- monoclinic BiLaO4 in P2_1/c, No. 14, Ge dopant on a Bi site, 1 in 4: r2SCAN+D3(BJ)-ATM total spin magnetic moment of the cell 1 Bohr magnetons, maximum spin magnetic moment on a single atom 0.619 Bohr magnetons
- trigonal Mo2S7SeV2 in P3m1, No. 156, neutral Mo-on-vanadium antisite (next to 6 S), 36-atom cell: HISS total spin magnetic moment of the cell 5.012 Bohr magnetons, maximum spin magnetic moment on a single atom 1.279 Bohr magnetons
- trigonal AsBO5Pb in P3_1, No. 144, neutral interstitial B, 24-atom cell: WC total spin magnetic moment of the cell 1 Bohr magnetons, maximum spin magnetic moment on a single atom 0.214 Bohr magnetons
- SrReO3 in C2/m, V substituting for Re, 1 in 6: mTASK total spin magnetic moment of the cell 2 Bohr magnetons, maximum spin magnetic moment on a single atom 1.118 Bohr magnetons